r2SCAN meta-GGA predicts that the Bi<sub>Sn</sub> defect in CdGa<sub>2</sub>SnO<sub>6</sub> (cadmium gallium tin oxide) (C2/c) (1 in 4) has a total magnetic moment per cell of 1 μ_B and a largest atomic spin magnetic moment of 0.211 μ_B.

r2SCAN+rVV10 predicts that a neutral Ga vacancy (site 3 of 3) in Ga5AlN5As (P3) (36-atom cell) has a total magnetic moment per cell of 3 μ_B and a largest atomic spin magnetic moment of 0.478 μ_B.